Computed values

Q: What does DFT-r2SCAN give for O at the coincidence interface of Ru(0001) with Ta-terminated WC-type TaN(0001) (most stable interstitial site, one solute atom per 1.01 nm², matched at 16:13 surface cells, rotated by 13.9°, TaN strained by 2.2% and 2.2%) (remark: not checked against measurements; an idealized interface, with no sites tried inside the TaN)?
A: The E_seg relative to an interstitial site in bulk Ru (negative if bound) is -3.89 eV.

Task: estimate the HSE06 on r2SCAN geometries result for an In atom (bonded to 6 O; to 5 O without the defect; 3.46 Å from the defect) at interstitial H (charge -1; as a hydroxyl; nearest metals Zn at 2.4 Å, Zn at 2.5 Å, Zn at 2.5 Å, Ga at 2.7 Å and In at 2.8 Å) in amorphous In-Ga-Zn oxide (In:Ga:Zn = 5:1:6) (remark: such values missed their lab check, which had only other elements; a learned potential made the glass; it may ionize in a larger cell; metals trap two of the electrons, and in HSE06 such forms are almost never as stable as charge +1; includes a lasting rearrangement of the glass).
Answer: ¹¹⁵In NMR quadrupolar coupling parameter C_Q 273 MHz